Calculated properties

When the surface step MoOCl4* + B* → MoOCl3* + BCl* on the (110) face of molybdenum is calculated with harmonic transition-state theory on RPBE//rev-vdW-DF2 (remark: the barrier may be far too high, as the path may not begin at the reactant's lowest pose), the lg(kf/s⁻¹) at 200 °C, site-normalised, unit coverages is 5.7, the lg(kf/s⁻¹) at 300 °C, site-normalised, unit coverages is 7.0, the lg(kf/s⁻¹) at 400 °C, site-normalised, unit coverages is 7.9 and the lg(k_rev/s⁻¹) at 300 °C, site-normalised, unit coverages is 2.4.

We ran harmonic transition-state theory on rev-vdW-DF2 on the reaction CH3CH(C)NCHCNCCH* → CH3CH(C)NCHCNC* + CH* on Ni(111) (remark: this method missed its lab check on barriers; the saddle has no imaginary mode on a rigid slab; the surface itself rearranges) and found that its log10 of the forward rate constant in s⁻¹ at 200 °C is 3.8, its log10 of the forward rate constant in s⁻¹ at 300 °C is 5.3, its log10 of the forward rate constant in s⁻¹ at 400 °C is 6.4 and its lg(k_rev/s⁻¹) at 300 °C, site-normalised, unit coverages is 2.9.

We ran harmonic transition-state theory on r²SCAN+rVV10//rev-vdW-DF2 on the reaction Ru(acac)* + H* → Ru* + Hacac* on Ru(10-11) (Hacac: acetylacetone (enol), acac: acetylacetonate) (remark: the same calculation in rev-vdW-DF2 missed its lab check on barriers; close to its periodic image, so may depend on the cell's size; the saddle is only one stage's, and another may be higher; DFT didn't follow the whole path) and found that its lg(kf/s⁻¹) at 200 °C, site-normalised, unit coverages is -4.6, its lg(kf/s⁻¹) at 300 °C, site-normalised, unit coverages is -1.5, its lg(kf/s⁻¹) at 400 °C, site-normalised, unit coverages is 0.7 and its lg(k_rev/s⁻¹) at 300 °C, site-normalised, unit coverages is 6.2.

When the reaction Rh(acac)3* → Rh(CH3C(O)CHC(CH2)O)(acac)2* + H* on Rh(111) precovered with 2.5 CH3 per nm² (1.57 nm² cell, acac: acetylacetonate) is calculated with harmonic transition-state theory on optB88-vdW//rev-vdW-DF2 (remark: the same calculation in rev-vdW-DF2 missed its lab check on clean surfaces' barriers; the search may have missed a lower arrangement of the layer; may be too fast, as any rise to the separated fragments isn't counted), the log10 of the forward rate constant in s⁻¹ at 200 °C is 9.2, the log10 of the forward rate constant in s⁻¹ at 300 °C is 10.0 and the log10 of the forward rate constant in s⁻¹ at 400 °C is 10.5.

We ran harmonic transition-state theory on optB88-vdW//rev-vdW-DF2 on SiF3N(CH3)2* dissociation to N(CH3)2* and SiF3* on the silicon-terminated hexagonal MoSi2(10-11) surface (remark: the same calculation in rev-vdW-DF2 missed its lab check on barriers; the saddle is mainly another motion than the bond's breaking) and found that its log10 of the forward rate constant in s⁻¹ at 200 °C is 4.4, its log10 of the forward rate constant in s⁻¹ at 300 °C is 5.5, its log10 of the forward rate constant in s⁻¹ at 400 °C is 6.3, its lg(k_rev/s⁻¹) at 300 °C, site-normalised, unit coverages is 3.1 and its log10 of the reactive sticking coefficient at 300 °C is -6.2.

When the reaction COH* → OH* + C* on Ir(211) is calculated with harmonic transition-state theory on rev-vdW-DF2 (remark: this method missed its lab check on barriers), the log10 of the forward rate constant in s⁻¹ at 200 °C is -0.6, the log10 of the forward rate constant in s⁻¹ at 300 °C is 1.7, the log10 of the forward rate constant in s⁻¹ at 400 °C is 3.4 and the lg(k_rev/s⁻¹) at 300 °C, site-normalised, unit coverages is 1.1.

When the reaction Ir(EtCp)(cod)* → Ir(cod)* + (EtCp)* on Al/Ir-terminated IrAl(110) (cod: 1,5-cyclooctadiene) is calculated with harmonic transition-state theory on rev-vdW-DF2 (remark: this method missed its lab check on barriers; the saddle is mainly another motion than the bond's breaking), the log10 of the forward rate constant in s⁻¹ at 200 °C is 0.6, the log10 of the forward rate constant in s⁻¹ at 300 °C is 2.7, the log10 of the forward rate constant in s⁻¹ at 400 °C is 4.2, the lg(k_rev/s⁻¹) at 300 °C, site-normalised, unit coverages is -15.2 and the log10 of the reactive sticking coefficient at 300 °C is -6.9.

We ran harmonic transition-state theory on r²SCAN+rVV10//rev-vdW-DF2 on the dissociation of adsorbed Rh(C2H5)(PF3)2 into adsorbed Rh(C2H4)(PF3)2 and H on the Al/Rh-terminated RhAl(110) surface (remark: the same calculation in rev-vdW-DF2 missed its lab check on barriers) and found that its log10 of the forward rate constant in s⁻¹ at 200 °C is 5.9, its log10 of the forward rate constant in s⁻¹ at 300 °C is 7.1, its log10 of the forward rate constant in s⁻¹ at 400 °C is 8.0 and its lg(k_rev/s⁻¹) at 300 °C, site-normalised, unit coverages is 2.7.

When the dissociation of adsorbed CH3C(CH)NCHCHNC(CH3)CH3 into adsorbed CH3C(CH)NCHCHNC(CH2)CH3 and H on the Al/Ni-terminated NiAl(110) surface is calculated with harmonic transition-state theory on r²SCAN+rVV10//rev-vdW-DF2 (remark: the same calculation in rev-vdW-DF2 missed its lab check on barriers), the log10 of the forward rate constant in s⁻¹ at 200 °C is 5.0, the log10 of the forward rate constant in s⁻¹ at 300 °C is 6.3, the log10 of the forward rate constant in s⁻¹ at 400 °C is 7.2 and the lg(k_rev/s⁻¹) at 300 °C, site-normalised, unit coverages is 6.3.

We ran harmonic transition-state theory on RPBE//rev-vdW-DF2 on the reaction Ti(CH3CH(CH3)O)3(CH3C(CH3)O)* → Ti(CH3CH(CH3)O)3* + CH3C(CH3)O* on Al-terminated Al3Ti(110) and found that its log10 of the forward rate constant in s⁻¹ at 200 °C is 3.8, its log10 of the forward rate constant in s⁻¹ at 300 °C is 5.5, its log10 of the forward rate constant in s⁻¹ at 400 °C is 6.7 and its lg(k_rev/s⁻¹) at 300 °C, site-normalised, unit coverages is 3.9.

We ran harmonic transition-state theory on RPBE//rev-vdW-DF2 on C2H6* → C2H5* + H* on Pt(111) (remark: the reactant is unbound in this method, so this means little) and found that its log10 of the forward rate constant in s⁻¹ at 200 °C is 3.3, its log10 of the forward rate constant in s⁻¹ at 300 °C is 4.8 and its log10 of the forward rate constant in s⁻¹ at 400 °C is 5.8.

We ran harmonic transition-state theory on optB88-vdW//rev-vdW-DF2 on the reaction SiFN(CH3)2* → SiN(CH3)2* + F* on Ni/Si-terminated NiSi(111) (remark: the same calculation in rev-vdW-DF2 missed its lab check on barriers; the surface itself rearranges) and found that its log10 of the forward rate constant in s⁻¹ at 200 °C is 4.2, its log10 of the forward rate constant in s⁻¹ at 300 °C is 5.9 and its log10 of the forward rate constant in s⁻¹ at 400 °C is 7.0.

We ran harmonic transition-state theory on optB88-vdW//rev-vdW-DF2 on the H2O + I → HI + OH reaction with all species adsorbed on Al/Co-terminated CoAl(110) (remark: the same calculation in rev-vdW-DF2 missed its lab check on barriers) and found that its lg(kf/s⁻¹) at 200 °C, site-normalised, unit coverages is -0.9, its lg(kf/s⁻¹) at 300 °C, site-normalised, unit coverages is 1.3, its lg(kf/s⁻¹) at 400 °C, site-normalised, unit coverages is 2.9 and its lg(k_rev/s⁻¹) at 300 °C, site-normalised, unit coverages is 10.4.

When the elementary step Ta(NH2)Cl3* → Ta(HCl)(NH)Cl2* on the N termination of ε-TaN(10-11) is calculated with harmonic transition-state theory on optB88-vdW//rev-vdW-DF2 (remark: the same calculation in rev-vdW-DF2 missed its lab check on barriers), the log10 of the forward rate constant in s⁻¹ at 200 °C is -4.5, the log10 of the forward rate constant in s⁻¹ at 300 °C is -1.3, the log10 of the forward rate constant in s⁻¹ at 400 °C is 0.9 and the log10 of the reverse rate coefficient in s⁻¹ at 300 °C is 6.7.

When the dissociation step *CH3OH → *CH3 + *OH on the Al-terminated (001) facet of theta-phase CuAl2 is calculated with harmonic transition-state theory on RPBE//rev-vdW-DF2, the log10 of the forward rate constant in s⁻¹ at 200 °C is 4.7, the log10 of the forward rate constant in s⁻¹ at 300 °C is 6.4, the log10 of the forward rate constant in s⁻¹ at 400 °C is 7.7, the lg(k_rev/s⁻¹) at 300 °C, site-normalised, unit coverages is -9.2 and the log10 of the reactive sticking coefficient at 300 °C is -7.3.

When the reaction Mo(NH3)(Cp)* → Mo(NH2)(Cp)* + H* on Mo/N-terminated β-Mo2N(001) is calculated with harmonic transition-state theory on optB88-vdW//rev-vdW-DF2 (remark: the same calculation in rev-vdW-DF2 missed its lab check on barriers), the log10 of the forward rate constant in s⁻¹ at 200 °C is 11.4, the log10 of the forward rate constant in s⁻¹ at 300 °C is 11.6, the log10 of the forward rate constant in s⁻¹ at 400 °C is 11.7 and the lg(k_rev/s⁻¹) at 300 °C, site-normalised, unit coverages is -0.7.

When the reaction cyclo[CH(Si)CHCHCHCH]* → (Cp)* + Si* on Si-terminated C49-TiSi2(021) (axes a < c < b) is calculated with harmonic transition-state theory on optB88-vdW//rev-vdW-DF2 (remark: the same calculation in rev-vdW-DF2 missed its lab check on barriers), the log10 of the forward rate constant in s⁻¹ at 200 °C is 5.9, the log10 of the forward rate constant in s⁻¹ at 300 °C is 7.0, the log10 of the forward rate constant in s⁻¹ at 400 °C is 7.8 and the lg(k_rev/s⁻¹) at 300 °C, site-normalised, unit coverages is 7.8.

When splitting of chemisorbed CH2NH into adsorbed CH2N and a hydrogen adatom on Al-terminated RuAl(100) is calculated with harmonic transition-state theory on optB88-vdW//rev-vdW-DF2 (remark: the same calculation in rev-vdW-DF2 missed its lab check on barriers), the log10 of the forward rate constant in s⁻¹ at 200 °C is -3.4, the log10 of the forward rate constant in s⁻¹ at 300 °C is -0.4, the log10 of the forward rate constant in s⁻¹ at 400 °C is 1.6, the lg(k_rev/s⁻¹) at 300 °C, site-normalised, unit coverages is -0.4 and the log10 of the reactive sticking coefficient at 300 °C is -2.5.

When the reaction C2* → 2 C* on Ru/Si-terminated CsCl-type RuSi(110) is calculated with harmonic transition-state theory on rev-vdW-DF2 (remark: this method missed its lab check on barriers; the surface itself rearranges; only an estimate, as no saddle converged), the log10 of the forward rate constant in s⁻¹ at 200 °C is -0.1, the log10 of the forward rate constant in s⁻¹ at 300 °C is 2.1, the log10 of the forward rate constant in s⁻¹ at 400 °C is 3.7 and the lg(k_rev/s⁻¹) at 300 °C, site-normalised, unit coverages is 2.7.

We ran harmonic transition-state theory on rev-vdW-DF2 on the reaction SiBr2N(CH3)2* → SiBrN(CH3)2* + Br* on Si-terminated TaSi2(10-12) (remark: this method missed its lab check on barriers) and found that its log10 of the forward rate constant in s⁻¹ at 200 °C is 8.9, its log10 of the forward rate constant in s⁻¹ at 300 °C is 9.6, its log10 of the forward rate constant in s⁻¹ at 400 °C is 10.1 and its lg(k_rev/s⁻¹) at 300 °C, site-normalised, unit coverages is 5.7.

When CH2NH2* → CH2* + NH2* on Si-terminated PtSi(011) (lattice parameters b < a < c) is calculated with harmonic transition-state theory on r²SCAN+rVV10//rev-vdW-DF2 (remark: the same calculation in rev-vdW-DF2 missed its lab check on barriers), the log10 of the forward rate constant in s⁻¹ at 200 °C is 6.4, the log10 of the forward rate constant in s⁻¹ at 300 °C is 7.6, the log10 of the forward rate constant in s⁻¹ at 400 °C is 8.5 and the lg(k_rev/s⁻¹) at 300 °C, site-normalised, unit coverages is 0.9.

When the TiBr4* + AlCl3* ⟶ AlBrCl3* + TiBr3* step at the Al-terminated γ-TiAl (110) slab is calculated with harmonic transition-state theory on RPBE//rev-vdW-DF2 (remark: close to its periodic image, so may depend on the cell's size; further bonds break past the saddle), the lg(kf/s⁻¹) at 200 °C, site-normalised, unit coverages is 0.4, the lg(kf/s⁻¹) at 300 °C, site-normalised, unit coverages is 2.4 and the lg(kf/s⁻¹) at 400 °C, site-normalised, unit coverages is 3.9.

We ran harmonic transition-state theory on optB88-vdW//rev-vdW-DF2 on splitting of chemisorbed CHNH2 into adsorbed CHNH and a hydrogen adatom on Si-terminated NiSi2(111) (remark: the same calculation in rev-vdW-DF2 missed its lab check on barriers) and found that its log10 of the forward rate constant in s⁻¹ at 200 °C is 6.9, its log10 of the forward rate constant in s⁻¹ at 300 °C is 8.0, its log10 of the forward rate constant in s⁻¹ at 400 °C is 8.7 and its lg(k_rev/s⁻¹) at 300 °C, site-normalised, unit coverages is 6.9.

When the dissociation of adsorbed TiF3 into adsorbed TiF2 and F on the N/Ti-terminated TiN(100) surface is calculated with harmonic transition-state theory on optB88-vdW//rev-vdW-DF2 (remark: the same calculation in rev-vdW-DF2 missed its lab check on barriers), the log10 of the forward rate constant in s⁻¹ at 200 °C is -1.7, the log10 of the forward rate constant in s⁻¹ at 300 °C is 0.8, the log10 of the forward rate constant in s⁻¹ at 400 °C is 2.5 and the lg(k_rev/s⁻¹) at 300 °C, site-normalised, unit coverages is 5.0.